Computed values

PET-OMAD-S (machine-learned potential) gives WSe$_3$ (No. 14) a bulk modulus B of 57 GPa.

r²SCAN predicts that SiO2 (I4/mmm) has a cell length a of 8.941 Å, a lattice constant c of 5.233 Å, a mass density of 1.908 g/cm3, a mean nearest-neighbour distance of 1.603 Å, a minimum first-shell distance around O of 1.601 Å and a longest O bond length in the first coordination shell of 1.608 Å. Experimentally, SiO2 (amorphous, fused quartz fiber) has a density of 2.2 g/cm³.

MACE-MPA-0 (machine-learned potential) gives Hf$_3$TiN$_2$ (No. 38) a bulk modulus B of 210 GPa.

PET-OMAD-S (machine-learned potential) predicts that SnGeSe$_2$ (No. 6) has a cell volume per atom of 24.7 Å³ per atom.